Simulation summary

When a complex of a S-for-N substitution and the Ga vacancy in alpha-GaN (charge 0, spin 1, about C1 symmetry, nucleus: Ga with 4 N at 1.92 to 1.95 Å, 1.94 Å from the atom with the most spin) is calculated with HSE (remark: the isotropic part lacks core polarization), the isotropic ⁶⁹Ga hyperfine coupling a is -48.0 MHz and the axial ⁶⁹Ga hyperfine coupling b (A∥ = a + 2b) is 1.60 MHz.